crystal  symmetry  method  theoretical Eg [eV]
Ag5Mg2F7  Cmmm  DFT-r2SCAN  0.00
monoclinic Nb₆O₁₂I₇  C2/m  DFT-HSE06  1.72
monoclinic Li₃ScB₂O₆  P2₁/c  DFT-HSE06  6.70
orthorhombic ZnCsAs  Cmcm  DFT-HSE06  1.20